## low-density a-InGaZnO4 (ρ = 5.24 g/cm³), O atom (bonded to 1 In and 2 Ga; 2.86 Å from the defect) at interstitial H (charge -1; as H on metal; nearest metals Zn at 1.6 Å, Zn at 1.7 Å, Ga at 3.0 Å, In at 3.1 Å and Zn at 3.1 Å)
r²SCAN results
remark: such values missed their lab check; a learned potential made the glass; usually not the lowest form at this charge; includes a lasting rearrangement of the glass
¹⁷O NMR quadrupolar coupling parameter C_Q: 5.92 MHz
η (EFG): 0.57